At the r2SCAN meta-GGA level, CaSrNF in R3m (+1% biaxial strain in (0001), no Poisson relaxation) shows an energy relative to the unstrained cell of 1.597 meV/atom and a mean in-plane stress, positive in tension of 1.728 GPa. At the PET-OMAD-S (machine-learned potential) level, the palladium platinum silicide PdPtSi2 in Pmn2_1 ((001)-plane biaxial strain: +1%) shows an energy relative to the unstrained cell of 1.926 meV/atom and a mean in-plane stress, positive in tension of 2.210 GPa. According to MACE-MPA-0 (machine-learned potential), ordered Hf0.25Ti0.75Si in P2_1/m (+3% biaxial strain in (001), no Poisson relaxation) has an energy relative to the unstrained cell of 29.30 meV/atom and a mean in-plane stress, positive in tension of 9.451 GPa. At the DFT (PBE) level, face-centered cubic silver (+2.4% axial strain in the [110] direction) shows an energy relative to the unstrained cell of 2.211 meV/atom and a uniaxial stress, positive in tension of 1.706 GPa. At the PET-OMAD-S (machine-learned potential) level, high cristobalite (silica) (+2.4% axial strain in the [001] direction) shows an energy relative to the unstrained cell of 2.430 meV/atom and a uniaxial stress, positive in tension of 1.961 GPa. According to PET-OMat-S (machine-learned potential), ordered W0.5Mo0.5Co3 in P-6m2 (sheared by +1.8% between the [1-100] and [0001] axes) has an energy relative to the unstrained cell of 1.348 meV/atom and a shear stress of 2.092 GPa. According to MACE-MPA-0 (machine-learned potential), MnCo4Ni3 intermetallic in P-4m2 (-1% axial strain in the [001] direction) has an energy relative to the unstrained cell of 0.592 meV/atom and a uniaxial stress, positive in tension of -1.663 GPa. At the EAM (force field) level, CoNiCu in I4mm (-0.5% uniaxial strain along [110]) shows an energy relative to the unstrained cell of 0.095 meV/atom and a uniaxial stress, positive in tension of -0.537 GPa. At the PET-OMAD-S (machine-learned potential) level, the indium gallium aluminum nitride In4GaAlN6 in Cm (uniaxial [001] strain of +2%, laterally clamped) shows an energy relative to the unstrained cell of 4.035 meV/atom and a uniaxial stress, positive in tension of 4.569 GPa. At the DFT (PBEsol) level, Ba2LaNbO6 in C2/m (-1% biaxial strain in the (001) plane) shows an energy relative to the unstrained cell of 1.842 meV/atom and a mean in-plane stress, positive in tension of -1.746 GPa. According to PET-MAD-S 1.6 (machine-learned potential), InGaNAs in R3m ((0001)-plane biaxial strain: +1.2%) has an energy relative to the unstrained cell of 1.436 meV/atom and a mean in-plane stress, positive in tension of 1.049 GPa. At the MACE-MPA-0 (machine-learned potential) level, GeSi4C in P3m1 (+1% biaxial strain in the (0001) plane) shows an energy relative to the unstrained cell of 1.373 meV/atom and a mean in-plane stress, positive in tension of 1.272 GPa. According to PET-OMAD-S (machine-learned potential), the lithium zinc tin sulfide Li2ZnSnS4 in I-42m (+1.5% axial strain in the [100] direction) has an energy relative to the unstrained cell of 0.474 meV/atom and a uniaxial stress, positive in tension of 0.501 GPa. According to SevenNet-0 (machine-learned potential), the gadolinium ruthenium germanide GdRu2Ge2 in I4/mmm ((001)-plane biaxial strain: +0.5%) has an energy relative to the unstrained cell of 0.558 meV/atom and a mean in-plane stress, positive in tension of 0.972 GPa. According to r2SCAN meta-GGA, cubic aluminum arsenide (-4.5% biaxial strain in (001), no Poisson relaxation) has an energy relative to the unstrained cell of 55.41 meV/atom and a mean in-plane stress, positive in tension of -9.423 GPa. According to PBE+D3(BJ), NbSe2Br2 in C2/m (+3.6% biaxial strain in (001), no Poisson relaxation) has an energy relative to the unstrained cell of 20.58 meV/atom and a mean in-plane stress, positive in tension of 3.348 GPa. According to DFT (PBEsol), MgAl3 in Cmmm (+1.5% biaxial strain in the (001) plane) (remark: doubtful) has an energy relative to the unstrained cell of 2.171 meV/atom. At the SevenNet-l3i5 (machine-learned potential) level, CrFe2 intermetallic in Fmmm ((001)-plane biaxial strain: +1%) (remark: doubtful: it relaxed to a cell whose proportions differ from the given one's by over 8%) shows an energy relative to the unstrained cell of 2.602 meV/atom and a mean in-plane stress, positive in tension of 3.638 GPa. At the MACE-MPA-0 (machine-learned potential) level, bütschliite K2CaC2O6 ((0001)-plane biaxial strain: -1.5%) shows an energy relative to the unstrained cell of 2.766 meV/atom and a mean in-plane stress, positive in tension of -2.043 GPa. At the PBE+D3(BJ) level, cubic CsPbBr3 in Pm-3m (+3% uniaxial strain along [110], other dimensions held) shows an energy relative to the unstrained cell of 3.632 meV/atom and a uniaxial stress, positive in tension of 0.897 GPa. At the DFT-LDA level, ordered Mo0.25W0.75S2 in R3m (-2.25% biaxial strain in (0001), no Poisson relaxation) shows an energy relative to the unstrained cell of 18.41 meV/atom and a mean in-plane stress, positive in tension of -8.178 GPa. According to PET-OMat-S (machine-learned potential), the cobalt platinum nickel silicide CoPt2NiSi4 in Pm ((001)-plane biaxial strain: +4.5%) has an energy relative to the unstrained cell of 44.15 meV/atom and a mean in-plane stress, positive in tension of 10.60 GPa. At the DFT (PBE) level, the nickel molybdenum silicide Ni6MoSi6 in P6/mmm ((0001)-plane biaxial strain: +1.2%) shows an energy relative to the unstrained cell of 3.718 meV/atom and a mean in-plane stress, positive in tension of 4.189 GPa. At the MACE-MPA-0 (machine-learned potential) level, Al3As2Sb in I-4m2 (uniaxial [001] strain of +1.5%, laterally clamped) shows an energy relative to the unstrained cell of 1.620 meV/atom and a uniaxial stress, positive in tension of 1.357 GPa. According to PBE+D3(BJ), the zirconium tin selenide ZrSnSe4 in P2/m ((100)-plane biaxial strain: -1.5%) has an energy relative to the unstrained cell of 3.747 meV/atom and a mean in-plane stress, positive in tension of -1.582 GPa. According to DFT (PBEsol), Ti2NbWCo8 in Pmm2 (+2% biaxial strain in the (010) plane) (remark: doubtful) has an energy relative to the unstrained cell of 12.24 meV/atom. According to PET-OMAD-S (machine-learned potential), ordered Hf0.25Zr0.5Ti0.25O2 in Pm (sheared by +3.6% between the [010] and [100] axes) has an energy relative to the unstrained cell of 2.504 meV/atom and a shear stress of 2.648 GPa. According to DFT (PBEsol), ferroelectric lithium tantalate (-1% axial strain in the [11-20] direction) has an energy relative to the unstrained cell of 0.792 meV/atom and a uniaxial stress, positive in tension of -2.031 GPa. At the PET-OMAD-S (machine-learned potential) level, the niobium tungsten molybdenum silicide NbW2Mo2Si10 in Fmmm ((100)-plane biaxial strain: -0.8%) shows an energy relative to the unstrained cell of 2.715 meV/atom and a mean in-plane stress, positive in tension of -4.146 GPa. At the PET-OMat-S (machine-learned potential) level, Pb6SeS5 in C2/m ((010)-plane biaxial strain: +1.5%) shows an energy relative to the unstrained cell of 3.341 meV/atom and a mean in-plane stress, positive in tension of 1.275 GPa. At the EAM (force field) level, C16 Zr2Ni in I4/mcm (+3% biaxial strain in (001), no Poisson relaxation) shows an energy relative to the unstrained cell of 24.50 meV/atom and a mean in-plane stress, positive in tension of 6.765 GPa. At the MACE-MPA-0 (machine-learned potential) level, the hafnium tantalum niobium oxide HfTa2NbO8 in Imm2 (uniaxial [010] strain of -3%, laterally clamped) shows an energy relative to the unstrained cell of 15.24 meV/atom and a uniaxial stress, positive in tension of -13.62 GPa.